| Crystal | Symmetry | System | Method | Result |
|---|---|---|---|---|
| CuBSe2 | Pna2_1 | - | HSE06 | volume per atom 17.0 A^3/atom |
| KZnGa3P4 | P3m1 | - | G0W0 from r²SCAN (with r²SCAN's spin-orbit coupling added) | calculated lowest direct G₀W₀ quasiparticle gap including SOC 2.01 eV; calculated Eg,dir − Eg (G0W0+SOC) 0.20 eV |
| WIrB4 | Pmma | - | r2SCAN | crystallographic density Dx 12.47 g cm⁻³; energy above the convex hull of competing phases 11 meV atom⁻¹; cohesive energy Ec 6.93 eV/atom; DOS at the Fermi level 0.24 per eV per atom |
| Tl2Ag2HgZn3As4Se12 | C2 | pair: Hg Zn | PET-MAD, in a cluster expansion on structures that the potential relaxed and DFT didn't | ordering energy ΔE_ord (CE trained on ML potential energies) 7 meV atom⁻¹ |